compound; case; method; remark; d_min(Ga–O) [Å]; distance from Ga to its farthest bonded O neighbor [Å]; closest Ga–F contact distance to the adsorbate [Å]; d_max(Ga–F_ads) [Å]
hydroxyl-covered β-Ga2O3(010) slab with 5.8 terminal and 5.8 bridging OH per nm² of surface; "surface Ga atom (bonded to 3 O, and to 2 F of the adsorbate; 1.5 Å below the adsorbate-free surface's top heavy atom) beside reacted MoF6 (split into F5MoO (with O from the slab, on Ga) and F (on Ga)), adsorbed at a surface density of 0.73 × 10¹⁴ per cm²"; r2SCAN+rVV10; other products may be lower; 1.83; 1.90; 1.83; 2.10